{"compound": "BiSb (bismuth antimonide)", "space_group": "Pmma", "method": "r2SCAN+rVV10", "interband imaginary permittivity ε″ at 3 eV": 11, "interband imaginary permittivity ε″ at 5 eV": 4.1}
{"compound": "Y5Pd4Al", "space_group": "P4/mmm", "method": "DFT (r2SCAN)", "interband imaginary permittivity ε″ at 0.5 eV": 70, "interband imaginary permittivity ε″ at 0.75 eV": 35, "interband imaginary permittivity ε″ at 1 eV": 19, "interband imaginary permittivity ε″ at 1.25 eV": 17, "interband imaginary permittivity ε″ at 1.5 eV": 16, "interband imaginary permittivity ε″ at 2 eV": 12}
{"compound": "Zr-Nb-Al compound Zr3NbAl8", "space_group": "R3m", "method": "DFT (r2SCAN)", "interband imaginary permittivity ε″ at 3 eV": 19, "interband imaginary permittivity ε″ at 5 eV": 12}
{"compound": "FeSi-type CrSi", "method": "DFT (r2SCAN)", "interband imaginary permittivity ε″ at 0.5 eV": 46, "interband imaginary permittivity ε″ at 0.75 eV": 34, "interband imaginary permittivity ε″ at 1 eV": 28, "interband imaginary permittivity ε″ at 1.25 eV": 23, "interband imaginary permittivity ε″ at 1.5 eV": 22, "interband imaginary permittivity ε″ at 2 eV": 19}
{"compound": "Ni-Au-Zn compound NiAuZn3", "space_group": "P21/m", "method": "DFT (r2SCAN)", "interband imaginary permittivity ε″ at 0.5 eV": 77, "interband imaginary permittivity ε″ at 0.75 eV": 42, "interband imaginary permittivity ε″ at 1 eV": 33, "interband imaginary permittivity ε″ at 1.25 eV": 26, "interband imaginary permittivity ε″ at 1.5 eV": 22, "interband imaginary permittivity ε″ at 2 eV": 18}
{"compound": "CrMnIrSi (chromium manganese iridium silicide)", "space_group": "F-43m", "method": "DFT (r2SCAN)", "interband imaginary permittivity ε″ at 3 eV": 21, "interband imaginary permittivity ε″ at 5 eV": 11}
{"compound": "Sc6In2N (scandium indium nitride)", "space_group": "Fm-3m", "method": "DFT (r2SCAN)", "interband imaginary permittivity ε″ at 3 eV": 10, "interband imaginary permittivity ε″ at 5 eV": 12}
{"compound": "Sr-Rh-Zn compound SrRh2Zn", "space_group": "R-3m", "method": "DFT (r2SCAN)", "interband imaginary permittivity ε″ at 3 eV": 16, "interband imaginary permittivity ε″ at 5 eV": 3.3}
{"compound": "Pt-Ag-Au compound PtAgAu2", "space_group": "Cm", "method": "DFT (r2SCAN)", "interband imaginary permittivity ε″ at 3 eV": 10, "interband imaginary permittivity ε″ at 5 eV": 5.3}
{"compound": "La-Rh-Au compound LaRhAu2", "space_group": "I4/mmm", "method": "DFT (r2SCAN)", "interband imaginary permittivity ε″ at 0.5 eV": 9.1, "interband imaginary permittivity ε″ at 0.75 eV": 19, "interband imaginary permittivity ε″ at 1 eV": 17, "interband imaginary permittivity ε″ at 1.25 eV": 19, "interband imaginary permittivity ε″ at 1.5 eV": 23, "interband imaginary permittivity ε″ at 2 eV": 29}
{"compound": "CaAg2Si2 (calcium silver silicide)", "space_group": "P4/nmm", "method": "DFT (r2SCAN)", "interband imaginary permittivity ε″ at 0.5 eV": 61, "interband imaginary permittivity ε″ at 0.75 eV": 29, "interband imaginary permittivity ε″ at 1 eV": 23, "interband imaginary permittivity ε″ at 1.25 eV": 22, "interband imaginary permittivity ε″ at 1.5 eV": 22, "interband imaginary permittivity ε″ at 2 eV": 7.7}
{"compound": "Zn-Ga-Al compound ZnGaAl2", "space_group": "P4/mmm", "method": "DFT (r2SCAN)", "interband imaginary permittivity ε″ at 0.5 eV": 72, "interband imaginary permittivity ε″ at 0.75 eV": 65, "interband imaginary permittivity ε″ at 1 eV": 24, "interband imaginary permittivity ε″ at 1.25 eV": 21, "interband imaginary permittivity ε″ at 1.5 eV": 41, "interband imaginary permittivity ε″ at 2 eV": 28}
{"compound": "Al2 Pt2 Rh1 Sn1 Y3", "space_group": "Amm2", "method": "DFT (r2SCAN)", "interband imaginary permittivity ε″ at 0.5 eV": 43, "interband imaginary permittivity ε″ at 0.75 eV": 29, "interband imaginary permittivity ε″ at 1 eV": 24, "interband imaginary permittivity ε″ at 1.25 eV": 22, "interband imaginary permittivity ε″ at 1.5 eV": 19, "interband imaginary permittivity ε″ at 2 eV": 17}
{"compound": "Sr2LaSi4 (strontium lanthanum silicide)", "space_group": "Immm", "method": "DFT (r2SCAN)", "interband imaginary permittivity ε″ at 0.5 eV": 31, "interband imaginary permittivity ε″ at 0.75 eV": 35, "interband imaginary permittivity ε″ at 1 eV": 23, "interband imaginary permittivity ε″ at 1.25 eV": 19, "interband imaginary permittivity ε″ at 1.5 eV": 14, "interband imaginary permittivity ε″ at 2 eV": 7.5}
{"compound": "ScFe4B (scandium iron boride)", "space_group": "P6/mmm", "method": "DFT (r2SCAN)", "interband imaginary permittivity ε″ at 3 eV": 15, "interband imaginary permittivity ε″ at 5 eV": 7.9}
{"compound": "PdSnAs2", "space_group": "C2/m", "method": "DFT (r2SCAN)", "interband imaginary permittivity ε″ at 3 eV": 20, "interband imaginary permittivity ε″ at 5 eV": 7.0}
{"compound": "ScZrSb", "space_group": "I4/mmm", "method": "DFT (r2SCAN)", "interband imaginary permittivity ε″ at 0.5 eV": 61, "interband imaginary permittivity ε″ at 0.75 eV": 41, "interband imaginary permittivity ε″ at 1 eV": 20, "interband imaginary permittivity ε″ at 1.25 eV": 18, "interband imaginary permittivity ε″ at 1.5 eV": 16, "interband imaginary permittivity ε″ at 2 eV": 14}
{"compound": "Ba-Ag-Zn-Ga compound Ba2Ag6ZnGa", "space_group": "R-3m", "method": "DFT (r2SCAN)", "interband imaginary permittivity ε″ at 0.5 eV": 75, "interband imaginary permittivity ε″ at 0.75 eV": 51, "interband imaginary permittivity ε″ at 1 eV": 28, "interband imaginary permittivity ε″ at 1.25 eV": 22, "interband imaginary permittivity ε″ at 1.5 eV": 18, "interband imaginary permittivity ε″ at 2 eV": 14}
{"compound": "Ag-Ga compound AgGa", "space_group": "R-3m", "method": "DFT (r2SCAN)", "interband imaginary permittivity ε″ at 3 eV": 11, "interband imaginary permittivity ε″ at 5 eV": 3.0}
{"compound": "Mg2AgGe (magnesium silver germanide)", "space_group": "P4/mmm", "method": "DFT (r2SCAN)", "interband imaginary permittivity ε″ at 3 eV": 5.1, "interband imaginary permittivity ε″ at 5 eV": 3.2}
{"compound": "Sr-Rh-Ga compound Sr3Rh3Ga8", "space_group": "Immm", "method": "DFT (r2SCAN)", "interband imaginary permittivity ε″ at 0.5 eV": 65, "interband imaginary permittivity ε″ at 0.75 eV": 46, "interband imaginary permittivity ε″ at 1 eV": 35, "interband imaginary permittivity ε″ at 1.25 eV": 27, "interband imaginary permittivity ε″ at 1.5 eV": 23, "interband imaginary permittivity ε″ at 2 eV": 18}
{"compound": "La-Rh-Cu-Ga compound LaRhCuGa2", "space_group": "I-4m2", "method": "DFT (r2SCAN)", "interband imaginary permittivity ε″ at 0.5 eV": 104, "interband imaginary permittivity ε″ at 0.75 eV": 67, "interband imaginary permittivity ε″ at 1 eV": 29, "interband imaginary permittivity ε″ at 1.25 eV": 16, "interband imaginary permittivity ε″ at 1.5 eV": 11, "interband imaginary permittivity ε″ at 2 eV": 12}
{"compound": "Ni2PtZn", "space_group": "I-4m2", "method": "DFT (r2SCAN)", "interband imaginary permittivity ε″ at 3 eV": 10, "interband imaginary permittivity ε″ at 5 eV": 5.6}
{"compound": "Ca-Pd-Ga-Al compound Ca2Pd3GaAl4", "space_group": "P-4m2", "method": "DFT (r2SCAN)", "interband imaginary permittivity ε″ at 0.5 eV": 92, "interband imaginary permittivity ε″ at 0.75 eV": 50, "interband imaginary permittivity ε″ at 1 eV": 41, "interband imaginary permittivity ε″ at 1.25 eV": 28, "interband imaginary permittivity ε″ at 1.5 eV": 18, "interband imaginary permittivity ε″ at 2 eV": 12}